| Compound | Symmetry | System | Theory | ⁹¹Zr quadrupole coupling constant C$_{Q}$ [MHz] | Voronoi spin population of the atom [electrons] |
|---|---|---|---|---|---|
| monoclinic ZrO2 | P21/c | C on O's site next to Ga on Zr's site, charge +2, spin 1/2, on the O site with 3 Zr at a mean 2.09 Å, about C1 symmetry, nucleus: Zr with 7 O at 2.05 to 2.28 Å, 3.11 Å from the atom with the most spin | PBEsol on HSE06 geometries | -20.6 | 0.008 |